Simulation summary

La₂Au₂Ga(100) surface [P4/mbm, tetragonal], 11.8 Å thick layer by DFT (PBEsol) → surface energy γ 1.15 J/m^2
VMo2 [I4/mmm], (001) surface, 13.8 Å film by PET-OMat-S (machine-learned potential) → surface energy γ 3.36 J/m^2
TaFeB₄(112̄0) surface [P6/mmm, hexagonal], 4.6 Å thick layer by r2SCAN meta-GGA (remark: doubtful: the cells may be in different spin or electronic states, so their differences needn't come from the stated change) → surface energy γ 2.47 J/m^2
ScAgGa(112̄0) surface [P6₃/mmc, hexagonal], 6.7 Å thick layer by r²SCAN+rVV10 → surface energy γ 1.68 J/m^2